## ThIrGe2 [Cmcm, #63], (131) surface
r²SCAN results
adsorption energy of intact CH4 (r²SCAN): -0.25 eV

## Zr2Rh2In [P4/mbm, #127], (201) surface
r²SCAN results
adsorption energy of intact CH4 (r²SCAN): -0.22 eV

## ScCuSi [Pnma], (101) surface
r²SCAN results
adsorption energy of intact CH4 (r²SCAN): -0.24 eV

## ThIrP [I41md, #109], (112) surface
r²SCAN results
adsorption energy of intact CH4 (r²SCAN): -0.22 eV

## Ni6Si2B [P-62m, #189], (11-21) surface
r²SCAN results
adsorption energy of intact CH4 (r²SCAN): -0.14 eV

## LaNi2Sb2 [P4/nmm, #129], (100) surface
r²SCAN results
adsorption energy of intact CH4 (r²SCAN): -0.22 eV

## Sc3Cu4Si4 [Immm, #71], (121) surface
r²SCAN results
adsorption energy of intact CH4 (r²SCAN): -0.25 eV

## LaNiSi2 [Cmcm, #63], (131) surface
r²SCAN results
adsorption energy of intact CH4 (r²SCAN): -0.22 eV
adsorption energy ΔE_ads of CH4 dissociated into neighboring fragments, calculated with r2SCAN: 0.09 eV

## Th3RuIr2Sn3 [P-62m, #189], (11-21) surface
r²SCAN results
adsorption energy of intact CH4 (r²SCAN): -0.22 eV

## ScNi2In [Fm-3m], (110) surface
r²SCAN results
adsorption energy of intact CH4 (r²SCAN): -0.19 eV

## NdNi2As2 [P4/nmm, #129], (112) surface
r²SCAN results
adsorption energy of intact CH4 (r²SCAN): -0.27 eV

## ThNi2Sb2 [P4/nmm, #129], (100) surface
r²SCAN results
adsorption energy of intact CH4 (r²SCAN): -0.25 eV

## LaIrGe2 [Cmcm, #63], (110) surface
r²SCAN results
adsorption energy of intact CH4 (r²SCAN): -0.19 eV

## NdNi2Sb2 [P4/nmm, #129], (101) surface
r²SCAN results
adsorption energy of intact CH4 (r²SCAN): -0.23 eV

## Ni2IrZn2 [C2/m, #12], (112) surface
r²SCAN results
adsorption energy of intact CH4 (r²SCAN): -0.06 eV

## L21 Rh2CuSn, (110) surface
r²SCAN results
adsorption energy of intact CH4 (r²SCAN): -0.12 eV

## ScZrNi2Pb2 [R3m], (0001) surface
r²SCAN results
adsorption energy of intact CH4 (r²SCAN): -0.21 eV

## Cu2ZrSn [P63/mmc, #194], (11-20) surface
r²SCAN results
adsorption energy of intact CH4 (r²SCAN): -0.27 eV

## ScHfNi2Pb2 [P-4m2, #115], (001) surface
r²SCAN results
adsorption energy of intact CH4 (r²SCAN): -0.23 eV

## PrCo2B2 [I4/mmm], (001) surface
r²SCAN results
adsorption energy of intact CH4 (r²SCAN): -0.12 eV

## LaPt [Cmcm, #63], (010) surface
r²SCAN results
adsorption energy of intact CH4 (r²SCAN): -0.15 eV

## TmCuGe [P63mc], (10-12) surface
r²SCAN results
adsorption energy of intact CH4 (r²SCAN): -0.24 eV